Simulation summary

We ran r2SCAN+U on BaCoO8S2 (P-1, #2) (evaluated at temperature T = 300 K) and found that its median free path (heat carriers) is 2.8 nm and its median lifetime (heat carriers) is 1.3 ps.
When La2O4 (C2/m, #12) (evaluated at temperature T = 300 K) is calculated with r2SCAN meta-GGA, the median free path (heat carriers) is 16 nm and the median lifetime (heat carriers) is 6.1 ps.
When Al3Cr2O12Y3 (Ia-3d, #230) (evaluated at temperature T = 300 K) is calculated with r2SCAN+U, the median free path (heat carriers) is 150 nm, the median speed (heat carriers) is 4.3 km/s and the median lifetime (heat carriers) is 27 ps.
When manganic sulfate (R-3, #148) (evaluated at temperature T = 600 K) is calculated with r2SCAN+U, the median free path (heat carriers) is 13 nm and the median lifetime (heat carriers) is 3.7 ps.
When indium phosphite (P63/m, #176) (evaluated at temperature T = 300 K) is calculated with r2SCAN meta-GGA, the median free path (heat carriers) is 31 nm and the median lifetime (heat carriers) is 13 ps.
We ran r2SCAN meta-GGA on dithorium oxide phosphate (Cmce, #64) (evaluated at temperature T = 300 K) and found that its median free path (heat carriers) is 22 nm.
We ran r2SCAN+U on tavorite lithium iron fluorosulphate (evaluated at temperature T = 300 K) and found that its median free path (heat carriers) is 11 nm and its median lifetime (heat carriers) is 3.6 ps.
When magnesium cyanamide (R-3m, #166) (evaluated at temperature T = 600 K) is calculated with r2SCAN meta-GGA, the median free path (heat carriers) is 10 nm and the median lifetime (heat carriers) is 1.9 ps.